crystal & space group & system & theory & remark & result \\
\hline
Mg$_{10}$ZnO$_{11}$HF & #160 & - & r2SCAN+rVV10, averaged at 300 K & - & avg. m$_{h}$* 3.11 mₑ \\
Li$_{3}$SbAs$_{2}$O$_{9}$ & #147 & - & r2SCAN & - & ε$_{∞}$ (r2SCAN) 3.40 \\
Ta$_{3}$AgLa$_{12}$O$_{28}$ & #10 & (011) facet & r2SCAN & may be polar & surface energy 0.94 J/m2 \\
Pt4Pb & P4/m & - & PBEsol & - & shear modulus G 43 GPa; Young's modulus 121 GPa \\
Sc2Te3 & P-31c & - & r2SCAN & - & calculated bandgap energy 0.55 eV \\
Cu$_{17}$O$_{18}$ & #2 & - & r2SCAN+U+rVV10 & - & E$_{form}$ -0.76 eV atom⁻¹ \\
Al$_{2}$Ge$_{5}$O$_{13}$ & #15 & - & G₀W₀@r2SCAN & - & calculated smallest vertical QP gap minus fundamental QP gap (G₀W₀ without e–h interaction) 0.00 eV \\
gallium molybdate (Ga$_{2}$Mo$_{3}$O$_{12}$) & #148 & - & r2SCAN & - & E$_{form}$ -2.08 eV atom⁻¹ \\
BaIrGeO & P4/nmm & - & r2SCAN+rVV10 & - & calculated bandgap energy 0.00 eV \\
MoAlZnO$_{4}$ & #115 & - & DD-r2SCANH with spin-orbit coupling & - & calculated bandgap energy 3.42 eV \\
InPdRhMn & #11 & (001) facet, slab: large & RPBE & - & energy of oxygen adsorption with the revised Perdew–Burke–Ernzerhof (RPBE) functional 0.90 eV; ΔE$_{ads}$(CO) at the RPBE level -0.90 eV; RPBE adsorption energy of O relative to that of CO 1.80 eV \\
Ge$_{9}$O$_{16}$ & #1 & - & r2SCAN & - & average volume per atom 10.2 Å³/atom \\
Zr$_{4}$Hf$_{8}$CsN$_{16}$ & #166 & - & PBEsol & - & net magnetic moment μ 0.00 μB/atom \\
Nb$_{8}$KO$_{14}$ & #10 & - & r2SCAN & - & E$_{form}$ -2.60 eV atom⁻¹ \\
magnesium bismuthate (Bi$_{2}$MgO$_{6}$) & #162 & - & r2SCAN+rVV10 & - & bulk modulus 114 GPa \\
Ru$_{4}$Ni$_{2}$Ca$_{2}$KSi$_{2}$P$_{4}$ & #139 & - & r2SCAN & - & calculated bandgap energy 0.00 eV \\
Nb$_{2}$Ba$_{3}$O$_{8}$ & #148 & - & r2SCAN & - & E$_{form}$ -3.16 eV atom⁻¹ \\
Pd$_{8}$Ti & #139 & - & r2SCAN & - & bulk modulus 189 GPa \\
Nb$_{4}$TiHf$_{2}$C$_{5}$ & #164 & - & r2SCAN & - & average volume per atom 12.9 Å³/atom \\
Li7Ho2Ir4B6 & P4/mbm & - & PBEsol & - & average volume per atom 12.0 Å³/atom \\
CdY$_{7}$F$_{23}$ & #6 & - & r2SCAN & - & density 5.02 g/cm³; decomposition energy ΔE$_{d}$ (compound minus competing phases) 40 meV per atom; E$_{coh}$ 5.87 eV atom⁻¹ \\
Rh$_{2}$Sc$_{5}$ & #15 & (20$\bar{1}$) facet & r2SCAN & - & work function φ 3.59 eV \\
Sr$_{2}$Si$_{3}$O$_{8}$ & #4 & - & r2SCAN & - & density 3.49 g/cm³; decomposition energy ΔE$_{d}$ (compound minus competing phases) 35 meV per atom; E$_{coh}$ 6.28 eV atom⁻¹ \\
NiFeSi$_{2}$ & #4 & (10$\bar{1}$) facet & r2SCAN & - & surface energy 1.80 J/m2 \\